Calculated properties

We ran r2SCAN+rVV10 on V2CaF12 (P-1, triclinic) and found that its second-order elastic constant C24 is 1.5 GPa, its second-order elastic constant C25 is 2.1 GPa, its second-order elastic constant C26 is 2.1 GPa, its second-order elastic constant C34 is 1.2 GPa, its second-order elastic constant C35 is -4.5 GPa and its second-order elastic constant C36 is 4.1 GPa.